DFT results

| Formula | Symmetry | Case | Functional | Remark | Result |
|---|---|---|---|---|---|
| monoclinic strontium metavanadate | C2/m | at 2 GPa | DFT-HSE06 | - | calculated band gap 3.88 eV |
| Cd2Al2Se5 | P-3m1 | - | rVV10 | - | bulk modulus 40 GPa |
| MgY2Zn | P4/mmm | - | MACE-MPA-0 (machine-learned potential) | without LO-TO splitting | highest zone-center phonon frequency 201 cm-1 |
| In3Al4P4Bi3 | R3m | - | DFT-PBEsol | - | density of states within about 0.4 eV of the Fermi level 0.330 states/eV per atom |